DFT results

We ran r2SCAN meta-GGA on monoclinic Zr2Rh3Cu4 (space group C2/m) and found that its worst-axis ρ0λ is 17.1 ×10⁻¹⁶ Ω m².